Simulation summary

1. gaseous N2O, name: nitrous oxide: PBE0-D3(BJ)//ωB97X-D3(BJ) (remark: not checked against measurements; the ion is at best metastable) vertical detachment energy (VDE) of the anion 1.75 eV
2. otherwise H-passivated Si(001)-2×1 surface, reaction SiH2Cl2(g) → SiH2Cl* + Cl* (dissociative adsorption; SiH2Cl goes to the P atom and Cl to the Si atom) at the two atoms of one dimer (bare Si and bare P), 2.36 nm² cell: r2SCAN+rVV10 (remark: this method missed its lab check on barriers; a barrierless path may exist) activation energy from the adsorbed state 1.04 eV, transition state energy with respect to the isolated reactants 0.70 eV, reverse barrier 1.40 eV, overall energy barrier (largest rise from any state to a later one) 1.04 eV
3. amorphous indium gallium zinc oxide with an atomic ratio of In:Ga:Zn = 2:2:1, Zn atom (bonded to 5 O; 2.47 Å from the defect) at interstitial H (charge -1; as a hydroxyl; nearest metals Zn at 2.5 Å, Ga at 2.5 Å, In at 2.8 Å, Zn at 2.8 Å and In at 3.0 Å): LAK on r2SCAN geometries (remark: such values missed their lab check; a learned potential made the glass; metals trap two of the electrons, and in HSE06 such forms are almost never as stable as charge +1) ⁶⁷Zn quadrupole coupling C_Q (eQV_zz/h) 11.3 MHz
4. Nb2P in No. 51: rev-vdW-DF2 (remark: not checked against measurements) harmonic Gibbs free energy of formation at 200 °C from solid Nb and black phosphorus -0.819 eV per atom, harmonic Gibbs free energy of formation at 300 °C from solid Nb and black phosphorus -0.812 eV per atom, harmonic Gibbs free energy of formation at 400 °C from solid Nb and black phosphorus -0.805 eV per atom